{"formula": "O interstitial in low-density amorphous InGaZnO₄ (5.24 g/cm³)", "case": "at a site where it rests at charge 0 as a peroxide ion, with O bonded to Ga at 1.93 Å, In at 2.28 Å, and O bonded to Zn at 1.96 Å, In at 2.22 Å, Fermi level at the conduction band minimum, against ½O2", "xc": "r2SCAN meta-GGA", "remark": "a learned potential made the glass; not checked against measurements, and a related check on crystals missed; one site in one model", "energy of formation for charge state 0 [eV]": 0.87, "energy of formation for charge state -2 [eV]": -0.52}
{"formula": "atomic H on O-precovered Ru(0001) (3.9 O/nm²)", "case": "slab cell with a surface area of 1.02 nm²", "xc": "rev-vdW-DF2", "remark": "this method missed its lab check on clean surfaces", "formation energy relative to H₂(g) [eV]": -0.35, "ΔΔE_ads vs. clean surface (positive = weaker binding) [eV]": 0.27}